Calculated properties

HSE06 + spin-orbit coupling gives electron transport in pavonite (Bi3AgS5) a Seebeck coefficient at 600 K and a carrier concentration of 1e+18 cm⁻³ of -507 μV/K, a Seebeck coefficient at 600 K and a carrier concentration of 1e+19 cm⁻³ of -320 μV/K, a Seebeck coefficient at 600 K and a carrier concentration of 1e+20 cm⁻³ of -135 μV/K and a Seebeck coefficient at 600 K and a carrier concentration of 1e+21 cm⁻³ of -26 μV/K.

r2SCAN predicts that Zr3TiO8 (I-42m) has a highest linear electro-optical (Pockels) coefficient of 2.03 pm/V, a (n³r)_max of 23.7 pm/V and a maximum n³r/ε with ε along the applied field of 0.52 pm/V.